Simulation summary

Within GGA-PBEsol, Hf2NbN3 [P-3m1, trigonal] is found to have a DOS within ~0.2 eV of EF of 0.314 states/eV per atom.